First-principles data

formula & space group & measured & method & formation energy [eV per atom] \\
\hline
AgMoAsS & P6$_{3}$mc & - & r2SCAN+rVV10 & -0.41 \\
V-Rh compound V$_{5}$Rh$_{3}$ & P$\bar{4}$m2 & - & r2SCAN & -0.37 \\
chromium germanide Cr$_{7}$Ge & P4/mmm & - & r2SCAN & 0.23 \\
SiB$_{2}$CS$_{2}$ & P3m1 & - & r2SCAN & -0.40 \\
cuprous sulfide & Cmc2$_{1}$ & Cu2S (P21/c): formation enthalpy -19 kcal/mol (crystalline, from alpha sulfur) & r2SCAN & -0.16 \\
Hf$_{6}$O$_{14}$ & P$\bar{1}$ & - & r2SCAN+rVV10 & -3.40 \\
InSnSiN3 & P63 & - & r2SCAN+rVV10 & -0.36 \\
yttrium tantalum fluoride YTaF$_{8}$ & C2/c & - & r2SCAN+rVV10 & -3.87 \\
yttrium tantalum telluride Y$_{2}$TaTe$_{5}$ & P312 & - & r2SCAN+rVV10 & -1.15 \\
Bi$_{3}$O$_{2}$S$_{3}$ & I4/mmm & - & r2SCAN+D4 & -0.83 \\
BiAlO4 & I41md & - & r2SCAN+rVV10 & -1.92 \\
Bi2CoAlO6 & R3 & - & r2SCAN+rVV10 & -1.81 \\
sulphur monoxide & I4 & - & r2SCAN+rVV10 & -0.77 \\
nickel gallium antimonide NiGa$_{2}$Sb$_{3}$ & P2$_{1}$ & - & r2SCAN+rVV10 & -0.07 \\
V2P & P-62m & - & r2SCAN & -0.85 \\
SnSiF & P2 & - & r2SCAN+rVV10 & -1.27 \\
Ti2TaS5 & P63/mmc & - & r2SCAN+rVV10 & -1.42 \\
Th$_{2}$COSe & P3m1 & - & r2SCAN & -2.19 \\
zinc chromium oxide ZnCrO$_{3}$ & P$\bar{1}$ & - & r2SCAN+U & -1.88 \\
V-In-Sn compound V$_{6}$InSn & Pm$\bar{3}$ & - & PBEsol & 0.02 \\
strontium zincate & Cmcm & - & r2SCAN+U & -2.39 \\
Ba-Ag compound BaAg$_{4}$ & I4/mmm & - & r2SCAN & -0.15 \\
ruthenium palladium phosphide RuPd$_{3}$P$_{5}$ & Pc & - & r2SCAN+rVV10 & -0.50 \\
GeS$_{4}$ & I4$_{1}$/amd & - & r2SCAN+rVV10 & -0.06 \\